Computed values

| compound | symmetry | system | method | result |
|---|---|---|---|---|
| MoSi2-type Ti2Zn | I4/mmm | - | r²SCAN+SOC | N(E) within ~0.4 eV of E_F 0.778 states/eV per atom |
| AuCu4Sn3 intermetallic | Pmm2 | - | DFT-PBEsol | N(E) within ~0.4 eV of E_F 0.392 states/eV per atom |
| Sn4Se3S3 | P2/m | - | vdW-DF-cx | N(E) within ~0.4 eV of E_F 0.408 states/eV per atom; E_mix (ref. Sn2Se3 and Sn2S3, both R-3m) 7.413 meV per atom |
| Pt5S3Se5Te2 | P3m1 | -1% biaxial strain parallel to (0001) | r²SCAN+D3(BJ) | N(E) within ~0.4 eV of E_F 0.221 states/eV per atom; strain energy 2.343 meV per atom; average in-plane stress (σ_xx + σ_yy)/2 (tensile > 0) -1.779 GPa |
| SrMgAg2In2 intermetallic | C2/m | - | WC | N(E) within ~0.4 eV of E_F 0.412 states/eV per atom |
| Cu2VTeS3 | Cm | - | HSE06+D3(BJ) | N(E) within ~0.4 eV of E_F 0.291 states/eV per atom; E_mix (ref. Cu2VS4 and Cu2VTe4, both P-42m) -32.41 meV per atom |
| CsK3Cu3Ag intermetallic | Pmm2 | - | DFT-r2SCAN | N(E) within ~0.4 eV of E_F 0.355 states/eV per atom; frequency of the highest optical mode at Γ in the computed cell 233.4 cm^-1; E_mix (ref. Cs4Cu3Ag and K4Cu3Ag, both Pmm2) 8.089 meV per atom |
| Ti2CuZn | Cmmm | - | DFT-PBEsol | N(E) within ~0.4 eV of E_F 1.091 states/eV per atom; spin polarisation near the Fermi level -7.41 %; frequency of the highest optical mode at Γ in the computed cell 271.4 cm^-1; maximum site-projected spin moment 0.291 μB |
| Ag3AsO4 | P-43n | +2% biaxial strain parallel to (001) | SCAN | N(E) within ~0.4 eV of E_F 0.262 states/eV per atom |
| Cu4Si2Te5S | Cm | - | DFT-PBEsol | N(E) within ~0.4 eV of E_F 0.269 states/eV per atom; frequency of the highest optical mode at Γ in the computed cell 353.3 cm^-1; E_mix (ref. Cu2SiS3 and Cu2SiTe3, both Imm2) 38.17 meV per atom |
| chromium germanide CrGe2 | Fmmm | - | DFT-r2SCAN | N(E) within ~0.4 eV of E_F 0.238 states/eV per atom; frequency of the highest optical mode at Γ in the computed cell 301.2 cm^-1 |
| La2W4PbSiGe2C2 | I4mm | - | DFT-r2SCAN | N(E) within ~0.4 eV of E_F 0.440 states/eV per atom; frequency of the highest optical mode at Γ in the computed cell 697.8 cm^-1; E_mix (ref. La2W4SiGe3C2 and La2W4Pb3SiC2, both I4mm) -1.367 meV per atom |
| Ta2Co intermetallic | I4/mcm | - | DFT-PBEsol | N(E) within ~0.4 eV of E_F 0.916 states/eV per atom; frequency of the highest optical mode at Γ in the computed cell 331.7 cm^-1 |
| Mg3Y6CuNi2 intermetallic | Cmmm | - | AM05 | N(E) within ~0.4 eV of E_F 0.824 states/eV per atom |
| Zr3Hf2TiGe2Si | Amm2 | - | DFT-PBEsol | N(E) within ~0.4 eV of E_F 0.674 states/eV per atom; shear modulus (VRH average) 82.83 GPa; aggregate Young's modulus Y (VRH) 207.3 GPa; frequency of the highest optical mode at Γ in the computed cell 425.6 cm^-1; E_mix (ref. Zr3Ti3Ge2Si and Zr3Hf3Ge2Si, both P-62m) 5.850 meV per atom; ν (Hill average) 0.251 |
| Hf6TeSe3 | Amm2 | - | HSE06+D3(BJ) | N(E) within ~0.4 eV of E_F 0.284 states/eV per atom; E_mix (ref. Hf3Te2 and Hf3Se2, both I4/mmm) 11.67 meV per atom |
| hafnium tantalum germanide HfTaGe | P4/nmm | - | HISS | N(E) within ~0.4 eV of E_F 0.289 states/eV per atom |
| Ti3NbAl2Ru6 intermetallic | C2/m | - | DFT-r2SCAN | N(E) within ~0.4 eV of E_F 0.344 states/eV per atom; frequency of the highest optical mode at Γ in the computed cell 335.5 cm^-1; E_mix (ref. TiNbRu2 and TiAlRu2, both P4/mmm) -77.33 meV per atom |
| Pb7Ge9 | P3m1 | - | HISS+SOC | N(E) within ~0.4 eV of E_F 0.165 states/eV per atom |
| barium manganese tin antimonide BaMnSnSb | Cmcm | - | vdW-DF-cx | N(E) within ~0.4 eV of E_F 0.654 states/eV per atom; spin polarisation near the Fermi level -28.67 %; maximum site-projected spin moment 3.763 μB |
| Sn2Te2S | C2/m | - | DFT-r2SCAN | N(E) within ~0.4 eV of E_F 0.406 states/eV per atom |
| tungsten aluminum carbide W8Al3C | P422 | - | DFT-HSE06 | N(E) within ~0.4 eV of E_F 0.426 states/eV per atom |
| In6SeS3 | Pm | - | N12 | N(E) within ~0.4 eV of E_F 0.199 states/eV per atom; E_mix (ref. In3Se2 and In3S2, both R-3m) 2.393 meV per atom |
| Ag3Tl3Te5Se | Cm | - | DFT (LDA) | N(E) within ~0.4 eV of E_F 0.633 states/eV per atom |